Within GAM, BeZn3TeS3 (R3m, no. 160) is found to have a wavenumber of the lowest-lying optical phonon at the Brillouin zone centre (negative if imaginary) of 76.53 cm^-1, a one-third of the trace of the high-frequency dielectric tensor of 5.944 and a mean long-wavelength refractive index of 2.438.

VSn (R-3m, no. 166) was studied in LAK, where its volume equals 18.6 A^3/atom.

Within PBEsol, LiInC (F-43m, no. 216) is found to have a G_Hill of 79.33 GPa, a Young's modulus E in the Hill approximation of 188.5 GPa, an elastic modulus C11 of 242.9 GPa, an elastic modulus C12 of 29.55 GPa and an elastic modulus C44 of 64.96 GPa.

AlB5N6 (R3, no. 146) was studied in Hartree-Fock, where its calculated Eg (direct) equals 14.95 eV.